| Formula | Space group | Case | Theory | Remark | Result |
|---|---|---|---|---|---|
| Si-Cl cleavage by HF2⁻(aq) in SiCl3-Cl | - | 3 additional explicit H₂O, etchant at 1 mol L⁻¹, associative reaction path | ωB97M-V/C-PCM//B3LYP-D4 | this method missed its lab check | Gibbs energy barrier at 25 °C (largest rise from the reactants or any minimum reached first) 46.2 kJ/mol; log10 of the Eyring rate per bond in s⁻¹ (25 °C, 1 mol/L of etchant) 4.7 |
| Ti3SiC2 | P63/mmc, no. 194 | cobalt diffusion via vacancies, Si-site substitutional–vacancy pair, vacancy also on the Si site | PBEsol on r2SCAN geometries | - | magnetic moment of Co (at the transition state) 0.0 μB |
| the gas-phase dissociation SeO2Br⁺ (rearranged) → SeO2 + Br⁺ | - | - | ωB97M-V//ωB97X-D3(BJ) | not checked against measurements | dissociation energy at 0 K 2.86 eV |
| hydroxylated m-HfO2(-111) surface (OH coverage: 2.3 nm⁻² terminal, 2.3 nm⁻² bridging) | - | band of the Si-C stretch of CH3 bonded to Si (mixed with the rock of CH3 bonded to Si; 2 modes per cell) at the reacting site after the step O-H* + SiMe2(NMe2)2 → O-SiMe2(NMe2)* + HNMe2, simulation cell of 1.3 nm² | rev-vdW-DF2 | such values missed their lab check in r2SCAN+rVV10; the product may have lower forms | harmonic wavenumber (intensity-weighted mean) 666 cm-1 |
| surface reaction SiCH3(ads) + H(ads) → CH4(ads) + Si(ads) on Si-terminated IrSi(011) (lattice parameters b < a < c) | - | - | RPBE//rev-vdW-DF2 | not checked against measurements | reaction energy (each species adsorbed separately) 0.24 eV |
| dissociation C2H4O2S ⇌ C2H3O2S⁻ + H⁺ in water | - | ligand, in any protonation state: thioglycolate | PBE0-D3(BJ)/SMD//B3LYP-D4 with 12 explicit outer waters | the method's mean absolute error on like measurements is 1.6 log units | pKa at 25 °C 4.1 |
| CH2CHCC(ads) → CHCHCC(ads) + H(ads) on the Mo(321) surface | - | - | harmonic transition-state theory on optB88-vdW//rev-vdW-DF2 | the same calculation in rev-vdW-DF2 missed its lab check on barriers | log10 of the forward rate constant in s⁻¹ (200 °C) 8.1; log10 of the forward rate constant in s⁻¹ (300 °C) 9.0; log10 of the forward rate constant in s⁻¹ (400 °C) 9.6; log10 of the backward rate constant in s⁻¹ (300 °C, per site at unit coverages) 4.6 |
| clean Si(001)-2×1, strained by −1.5% in its plane | - | reaction SiH2Cl2(g) → SiH2Cl* + Cl* (dissociative adsorption; the two halves go to the two atoms of one dimer) at whichever two nearby dimer atoms give the lowest path (bare Si and bare Si), 2.29 nm² cell | RPBE//r2SCAN+rVV10 | not checked against measurements | adsorption energy before reaction (negative if bound) 0.11 eV; reaction energy (from the separated reactants to the product) -1.48 eV |
| F-covered TiN(100) at a coverage of 22.4 F atoms/nm², starting from the clean surface | - | cell area 0.71 nm² | r2SCAN+rVV10 | a rebuilt layer, which a real surface needn't reach; the slab may be too thin | work function 7.62 eV; change in work function from the unmodified surface 4.82 eV |
| atomic Cl adsorbed on Ru(0001) | - | - | detailed balance with unit sticking on r2SCAN+rVV10//rev-vdW-DF2 | the same calculation in rev-vdW-DF2 missed its lab check on binding energies | log10 of the desorption rate constant in s⁻¹ (200 °C) -29.8; log10 of the desorption rate constant in s⁻¹ (300 °C) -22.0; log10 of the desorption rate constant in s⁻¹ (400 °C) -16.6 |
| 3-layer MoSe2 with AbA BcB CaC stacking | - | stacking listed bottom to top, anions in uppercase | rev-vdW-DF2 with spin-orbit coupling | not checked against measurements | valence band maximum relative to the vacuum above (at Γ) -5.302 eV; share of the valence band maximum on layer 1 from the bottom 14 %; share of the valence band maximum on layer 2 from the bottom 58 %; share of the valence band maximum on layer 3 from the bottom 28 %; conduction band minimum relative to the vacuum above (at 0.56 of the way from Γ to K) -4.314 eV; share of the conduction band minimum on layer 1 from the bottom 38 % |
| peroxide O-O bond arising from self-trapping of holes (net charge +2) in the amorphous InGaZnO4 network | - | no more than a few Å from an O site at the VB top that originally had Zn–O bonds of 1.87 and 1.90 Å and one In–O bond of 2.06 Å, Fermi level at Ec, defect-free film taken as zero | r2SCAN | a learned potential made the glass; not checked against measurements, and a related check on crystals missed; one site in one model; the holes would rather be in the valence band | formation energy (charge +2) 3.45 eV |
| SiH2I2 adsorbed on Si-terminated C49-TiSi2(021) (axes a < c < b) | - | - | r2SCAN+rVV10//rev-vdW-DF2 | the same calculation in rev-vdW-DF2 missed its lab check | adsorption energy (negative if bound) -0.49 eV; formation energy (against HI(g), SiH4(g) and H2(g)) -1.89 eV |
| amorphous indium gallium oxide with an atomic In:Ga ratio of 3:1 | - | In atom (bonded to 5 O; to 6 O without the defect; 2.51 Å from the defect) at an O vacancy (charge +2; the missing O was bonded to 2 In and 2 Ga; nearest metals In at 2.2 Å, Ga at 2.4 Å, In at 2.5 Å, Ga at 2.6 Å and Ga at 3.4 Å) | LAK on r2SCAN geometries | such values missed their lab check, which had only other elements; a learned potential made the glass; includes a lasting rearrangement of the glass | quadrupole coupling C_Q of ¹¹⁵In 297 MHz |
| a free-standing (101) film of 3 cation layers cut from tetragonal (P42/nmc) ZrO2 | - | indexed on a 3.6 × 3.6 × 5.2 Å cell, in-plane lattice relaxed, with areas as cut, bare | PBEsol on r2SCAN+rVV10 geometries | not checked against measurements; the film left that phase as it relaxed, and what it became depends on the search | excess energy per surface area (mean of both faces, relative to the crystal) 0.922 J/m²; energy relative to the bulk monoclinic (P21/c) phase 514.6 meV per cation; magnitude of the difference between its faces' vacuum levels 0.00 eV |
| alpha-Al2O3 | - | substitutional manganese impurity at the aluminum site, most stable geometry for each charge state | r2SCAN | not checked against measurements | relaxation volume (charge -1, Fermi level at the valence band top) 8.0 Å³; relaxation volume (charge -1, Fermi level at the conduction band bottom) 0.0 Å³ |
| antipolar Pbca HfO2 co-doped with 12.5% Al and 6.25% Ce on the cation sublattice and charge-compensated by 3.12% vacancies on the O sublattice | - | 0 GPa, Hf26Al4Ce2O62 quasirandom supercell, single configuration | r2SCAN | not checked against measurements | shortest edge of the pseudocubic cell 5.015 Å; middle edge of the pseudocubic cell 5.055 Å; longest edge of the pseudocubic cell 5.163 Å |
| amorphous sp²-bonded BN | - | reaction B-N + H2 → B-H + H-N of one molecule with one B-N bond, at one 1.48 Å bond picked for a low transition state, with the attacked B bonded to 3 N, and the leaving N to 3 B at angles of 102° and 143° to the bond | rev-vdW-DF2 on r2SCAN+rVV10 geometries | barely checked against measurements; the glass is a bond-switching model; probably about 0.2 eV too low, to judge by coupled cluster on molecules; the highest of 3 saddles; the H passes by way of another atom | transition-state energy (relative to the free gas and the empty glass) 0.18 eV; activation barrier (from the molecule's lowest state beside the bond) 0.37 eV |
| Ta | Im-3m, no. 229 | (112)[-1-11] shear with a fixed superimposed hydrostatic pressure of 8 GPa, other stresses relaxed to their hydrostatic values, stress and strain in excess of the hydrostatic preload | RPBE | past the first instability in r2SCAN | true shear stress (at 17.5% shear strain) 6.79 GPa; true shear stress (at 19.4% shear strain) 6.86 GPa; true shear stress (at 21% shear strain) 6.82 GPa; true shear stress (at 22.8% shear strain) 6.60 GPa; true shear stress (at 24.5% shear strain) 6.10 GPa |
| interstitial H near the interface of orthorhombic Hf0.5Zr0.5O2(100) on amorphous SiO2 | - | 4.0 Å into the orthorhombic Hf0.5Zr0.5O2 from interface 2, bonded to 1 O at charge +1, bonded to 2 Hf + 1 Zr at charge -1 | r2SCAN | one site in one model; the same calculation in HSE06 missed its lab check | transition level above valence band of orthorhombic Hf0.5Zr0.5O2 (+1/-1) 3.16 eV |
| ligand-exchange pathway from AlH(CH3)2 + SiH2I2 to Al(CH3)2I + SiH3I in the gas phase | - | - | transition-state theory with Eckart tunneling on PBE0-D3(BJ)//ωB97X-D3(BJ) | not checked against measurements; overstated, as the saddle lies below the reactants | log10 of the rate constant in cm³ molecule⁻¹ s⁻¹ (100 °C, high-pressure limit) -13.1; log10 of the rate constant in cm³ molecule⁻¹ s⁻¹ (200 °C, high-pressure limit) -13.4; log10 of the rate constant in cm³ molecule⁻¹ s⁻¹ (300 °C, high-pressure limit) -13.7; log10 of the rate constant in cm³ molecule⁻¹ s⁻¹ (400 °C, high-pressure limit) -13.8 |
| isolated neutral Mn–Mo atom pair | - | lowest state found, referenced to the free atoms | scalar-relativistic CCSD(T) | not checked against measurements | interaction energy (1.3 Å apart) 17.39 eV; interaction energy (1.4 Å apart) 8.798 eV; interaction energy (1.5 Å apart) 4.129 eV; interaction energy (1.8 Å apart) 0.837 eV; interaction energy (2 Å apart) 0.263 eV; interaction energy (2.2 Å apart) -0.115 eV |
| gas-phase reaction Hf(MeCp)2(CH3)2 + SiH3OH → Hf(OSiH3)(MeCp)(CH3)2 + MeCpH | - | second reactant: a molecular model of a lone silanol, in its smallest model; surface modeled: silica; MeCpH: 1-methylcyclopentadiene | PBE0-D3(BJ)//ωB97X-D3(BJ) | not checked against measurements; part of the path wasn't followed, so the barrier may be higher | activation enthalpy at 298 K (from separated reactants, singlet path) 54.4 kJ/mol |
| hydroxylated α-quartz SiO2(0001) (9.7 geminal silanols/nm²) | - | ordered monolayer of the aminosilane C16H37NSi (O-H* + R-SiMe2(NMe2) → O-SiMe2R* + HNMe2, R = dodecyl), areal density 3.25 nm⁻², 2-molecule supercell | BEEF-vdW on rev-vdW-DF2 geometries | this kind of calculation missed its lab check; such changes were mostly too negative | change in work function on coating (the step in the vacuum level, with no band bending) -1.35 eV |